Simulation summary

We ran DFT (PBE) on InN2Sc (Cm) (applied [001]–[010] shear of +3.6%) and found that its energy relative to the unstrained structure is 2.413 meV per atom and its shear component of the stress tensor is 1.413 GPa.
When GeIrPtSi (Pm) ((010) in-plane biaxial strain of +1%, no out-of-plane cell relaxation) is calculated with PET-OMat-S (machine-learned potential), the energy relative to the unstrained structure is 3.688 meV per atom and the average in-plane normal stress (+ tensile, − compressive) is 3.668 GPa.
When As3In4P (P-43m) (under uniaxial strain of +0.75% in the [001] direction) is calculated with AM05, the energy relative to the unstrained structure is 0.215 meV per atom and the axial stress under uniaxial loading (tensile positive) is 0.359 GPa.
When Ba2BiO6Ta (Pmm2) ((001) in-plane biaxial strain of +4.5%, no out-of-plane cell relaxation) is calculated with DFT (PBE), the energy relative to the unstrained structure is 28.32 meV per atom and the average in-plane normal stress (+ tensile, − compressive) is 5.019 GPa.
We ran PET-MAD-S 1.6 (machine-learned potential) on MgO (Fm-3m) (+3% uniaxial strain along [111], other dimensions held) and found that its energy relative to the unstrained structure is 9.575 meV per atom and its axial stress under uniaxial loading (tensile positive) is 10.80 GPa.
When NbWO4 (Cmmm) (+1.6% uniaxial strain along [010]) is calculated with PET-OMAD-S (machine-learned potential), the energy relative to the unstrained structure is 4.778 meV per atom and the axial stress under uniaxial loading (tensile positive) is 8.373 GPa.
When Ba2PbSnO6 (P4/mmm) (+1.5% uniaxial strain along [100], other dimensions held) is calculated with DFT (PBEsol), the energy relative to the unstrained structure is 2.188 meV per atom and the axial stress under uniaxial loading (tensile positive) is 3.306 GPa.
When IrCuAl2 (P63mc) (+1.2% uniaxial strain along [1-100]) is calculated with SevenNet-0 (machine-learned potential), the energy relative to the unstrained structure is 0.618 meV per atom and the axial stress under uniaxial loading (tensile positive) is 1.108 GPa.
We ran DFT-LDA on Sb4SeTe5 (C2/m) (-1.5% uniaxial strain along [100]) and found that its energy relative to the unstrained structure is 0.899 meV per atom and its axial stress under uniaxial loading (tensile positive) is -0.629 GPa.
We ran MACE-MPA-0 (machine-learned potential) on Ga3O4 (Fd-3m) (under uniaxial strain of -0.8% in the [001] direction) and found that its energy relative to the unstrained structure is 0.240 meV per atom and its axial stress under uniaxial loading (tensile positive) is -0.849 GPa.
When wurtzite-derived GeMgN2 (under uniaxial strain of +1.5% in the [001] direction) is calculated with SevenNet-l3i5 (machine-learned potential), the energy relative to the unstrained structure is 1.968 meV per atom and the axial stress under uniaxial loading (tensile positive) is 3.508 GPa.
We ran PET-OMAD-S+D3(BJ) (machine-learned potential) on ZrPCl (P3m1) (+1.2% biaxial strain in the (0001) plane) and found that its energy relative to the unstrained structure is 2.427 meV per atom and its average in-plane normal stress (+ tensile, − compressive) is 1.473 GPa.
We ran DFT (PBEsol) on As2F12KRb (P-1) (biaxially strained by -1.6% in the (001) plane) and found that its energy relative to the unstrained structure is 0.624 meV per atom and its average in-plane normal stress (+ tensile, − compressive) is -0.425 GPa.
We ran PET-MAD-S 1.6 (machine-learned potential) on Ag2CuSn (P21/m) (+3% biaxial strain in the (001) plane, other dimensions held) and found that its energy relative to the unstrained structure is 17.21 meV per atom and its average in-plane normal stress (+ tensile, − compressive) is 4.958 GPa.
We ran GFN1-xTB (tight binding) on a sheet of ZrPtS4 (-2% uniaxial strain in its plane, at right angles to a shortest lattice vector) and found that its energy relative to the unstrained structure is 1.683 meV per atom and its σ2D (uniaxial, tensile positive) is -0.694 N/m.
We ran PET-OMat-S (machine-learned potential) on Ga-I (under uniaxial strain of +1% in the [010] direction) and found that its energy relative to the unstrained structure is 0.428 meV per atom and its axial stress under uniaxial loading (tensile positive) is 0.696 GPa.
We ran DFT (r2SCAN) on MnZn (Pm-3m) ((110) in-plane biaxial strain of +2%, no out-of-plane cell relaxation) (remark: doubtful) and found that its energy relative to the unstrained structure is 8.752 meV per atom and its average in-plane normal stress (+ tensile, − compressive) is 4.461 GPa.
When rutile (O2Ti) (biaxially strained by -0.75% in the (100) plane) is calculated with DFT-LDA, the energy relative to the unstrained structure is 1.030 meV per atom and the average in-plane normal stress (+ tensile, − compressive) is -2.186 GPa.
We ran PET-OMat-S (machine-learned potential) on CuInPI (I212121) (+1.5% biaxial strain in the (100) plane) and found that its energy relative to the unstrained structure is 1.700 meV per atom and its average in-plane normal stress (+ tensile, − compressive) is 0.648 GPa.
When Ag2HfMoF12 (Cmmm) (-2% uniaxial strain along [010]) is calculated with rev-vdW-DF2, the energy relative to the unstrained structure is 0.479 meV per atom and the axial stress under uniaxial loading (tensile positive) is -0.407 GPa.
We ran PET-MAD-S 1.6 (machine-learned potential) on AgMo4 (Fmmm) (under uniaxial strain of +1.5% in the [010] direction) and found that its energy relative to the unstrained structure is 2.203 meV per atom and its axial stress under uniaxial loading (tensile positive) is 2.987 GPa.
We ran SevenNet-0+D3(BJ) (machine-learned potential) on CuAu-ordered AlAs2Ga (biaxially strained by +3% in the (110) plane) and found that its energy relative to the unstrained structure is 11.53 meV per atom and its average in-plane normal stress (+ tensile, − compressive) is 2.637 GPa.
We ran CHGNet 0.3.0 (machine-learned potential) on TiGeSi (F222) (+3% uniaxial strain along [100]) and found that its energy relative to the unstrained structure is 4.145 meV per atom and its axial stress under uniaxial loading (tensile positive) is 3.530 GPa.
When N2NbTi (P4/mmm) (uniaxially strained by +2% along [100], zero transverse strain) is calculated with MACE-MPA-0 (machine-learned potential), the energy relative to the unstrained structure is 5.203 meV per atom and the axial stress under uniaxial loading (tensile positive) is 7.850 GPa.
When beta-tridymite SiO2 (P63/mmc) (+1.5% shear strain between [0001] and [1-100]) is calculated with CHGNet 0.3.0 (machine-learned potential), the energy relative to the unstrained structure is 0.473 meV per atom and the shear component of the stress tensor is 0.588 GPa.
When Cl6Cs4Pb (R-3c) (biaxially strained by -0.8% in the (11-20) plane) is calculated with DFT (PBE), the energy relative to the unstrained structure is 0.575 meV per atom and the average in-plane normal stress (+ tensile, − compressive) is -0.185 GPa.
We ran PET-OMat-S (machine-learned potential) on PbSiS3 (R3c) (-1% uniaxial strain along [0001]) and found that its energy relative to the unstrained structure is 0.229 meV per atom and its axial stress under uniaxial loading (tensile positive) is -0.202 GPa.
When an ultrathin sheet of MoS4W (uniaxial ε = +0.8% along the shortest lattice translation) is calculated with Stillinger-Weber (force field), the energy relative to the unstrained structure is 0.614 meV per atom and the σ2D (uniaxial, tensile positive) is 0.867 N/m.
We ran PET-OMat-S (machine-learned potential) on Ga3Ni5 (Cmmm) (under uniaxial strain of +2% in the [100] direction) and found that its energy relative to the unstrained structure is 1.349 meV per atom and its axial stress under uniaxial loading (tensile positive) is 1.888 GPa.
We ran MACE-MPA-0 (machine-learned potential) on MoO6W (P4mm) (uniaxially strained by +1.6% along [100], zero transverse strain) and found that its energy relative to the unstrained structure is 3.270 meV per atom and its axial stress under uniaxial loading (tensile positive) is 4.454 GPa.
We ran DFT (PBEsol) on MnAu (C2/m) (-1.5% biaxial strain in the (100) plane) (remark: doubtful: a label or description may not fit the structure that was computed) and found that its energy relative to the unstrained structure is 7.551 meV per atom and its average in-plane normal stress (+ tensile, − compressive) is -4.824 GPa.
When O3RuSr (I4/mcm) (under uniaxial strain of +3% in the [001] direction) is calculated with PET-OMat-S (machine-learned potential), the energy relative to the unstrained structure is 5.774 meV per atom and the axial stress under uniaxial loading (tensile positive) is 4.769 GPa.